AlSc2N3 in C2/m
functional: r2SCAN
remark: without LO-TO splitting
highest phonon wavenumber at q = 0 (without LO–TO splitting): 765 cm^-1